Calculated properties

r2SCAN+rVV10 run on Rh(001)/anatase-type TiO2(101) interface finished: interfacial distance = 1.71 angstrom
r2SCAN+rVV10 run on Re(0001) on ZrO2(100) (polar orthorhombic hafnia structure) finished: interfacial distance = 1.46 angstrom
r2SCAN+rVV10 run on Al3Sc(111)/MgWO4(010) interface finished: interfacial distance = 1.54 angstrom
r2SCAN+rVV10 run on Ir(111) on Si3N4(0001) (α-silicon nitride structure) finished: interfacial distance = 2.03 angstrom
r2SCAN+rVV10 run on TiN(001)/baddeleyite-type ZrO2(−111) interface finished: interfacial distance = 1.82 angstrom
r2SCAN+rVV10 run on TiN(001)/Ta2O5(111) interface finished: interfacial distance = 1.88 angstrom
r2SCAN+rVV10 run on Ir(111) on ScPO4(100) (zircon structure) finished: interfacial distance = 2.14 angstrom
r2SCAN+rVV10 run on Ga(010) on ZrO2(001) (tetragonal zirconia structure) finished: interfacial distance = 1.66 angstrom
r2SCAN+rVV10 run on TiAl(101)/ZrSiO4(100) interface finished: interfacial distance = 1.67 angstrom
r2SCAN+rVV10 run on Au(111)/corundum-type Al2O3(01−12) interface finished: interfacial distance = 2.36 angstrom
r2SCAN+rVV10 run on Rh(111)/quartz-type GeO2(0001) interface finished: interfacial distance = 2.65 angstrom
r2SCAN+rVV10 run on Pt(111)/CaTiO3(001) interface finished: interfacial distance = 1.99 angstrom
r2SCAN+rVV10 run on RuAl(110)/Ti2N(111) interface finished: interfacial distance = 2.17 angstrom
r2SCAN+rVV10 run on Cu(001)/LaScO3(001) interface finished: interfacial distance = 1.69 angstrom
r2SCAN+rVV10 run on Pd(001) on Sr-ended SrZrO3(101) (orthorhombic perovskite structure) finished: interfacial distance = 2.31 angstrom
r2SCAN+rVV10 run on Cu(111)/baddeleyite-type HfO2(−111) interface finished: interfacial distance = 1.76 angstrom
r2SCAN+rVV10 run on Cu3Au(111)/SnO(001) interface finished: interfacial distance = 2.34 angstrom
r2SCAN+rVV10 run on Sb(0001) on Si2N2O(010) (sinoite structure) finished: interfacial distance = 2.09 angstrom
r2SCAN+rVV10 run on Ir(111)/TaN-terminated ε-TaN-type TaN(0001) interface finished: interfacial distance = 2.11 angstrom
r2SCAN+rVV10 run on NiAl(110) on Hf-ended SrHfO3(101) (orthorhombic perovskite structure) finished: interfacial distance = 2.09 angstrom
r2SCAN+rVV10 run on Ta(110)/Pd2Si(10−11) interface finished: interfacial distance = 1.85 angstrom
r2SCAN+rVV10 run on Ca(001)/tungsten carbide-type TaN(10−10) interface finished: interfacial distance = 2.16 angstrom
r2SCAN+rVV10 run on W(110)/GaPO4(01−12) interface finished: interfacial distance = 1.31 angstrom
r2SCAN+rVV10 run on Ga(010) on Sc2Si2O7(110) (thortveitite structure) finished: interfacial distance = 1.90 angstrom
r2SCAN+rVV10 run on Li(110) on ThO2(110) (fluorite structure) finished: interfacial distance = 2.68 angstrom
r2SCAN+rVV10 run on Mo(110)/La2O3(0001) interface finished: interfacial distance = 1.52 angstrom
r2SCAN+rVV10 run on Os(0001)/layered boron nitride-type BN(0001) interface finished: interfacial distance = 3.47 angstrom
r2SCAN+rVV10 run on Pd(111) on B-ended ScB2(0001) (aluminium diboride structure) finished: interfacial distance = 1.88 angstrom
r2SCAN+rVV10 run on Ti(0001)/Sr-terminated SrHfO3(010) interface finished: interfacial distance = 2.48 angstrom
r2SCAN+rVV10 run on CuZn(110)/LaPO4(001) interface finished: interfacial distance = 2.03 angstrom
r2SCAN+rVV10 run on Ru(0001) on LiTaO3(11−20) (lithium niobate structure) finished: interfacial distance = 1.66 angstrom
r2SCAN+rVV10 run on TiN(001) on MgTiO3(0001) (ilmenite structure) finished: interfacial distance = 2.18 angstrom